VTiSi2 in Immm, No. 71
functional: PET-OMat-S (machine-learned potential)
volume: 13.8 Å³/atom

Hf2GeSiO8 in I-4
functional: GGA-PBEsol
remark: doubtful
hole mass (harmonic mean over directions): 1.401 m_e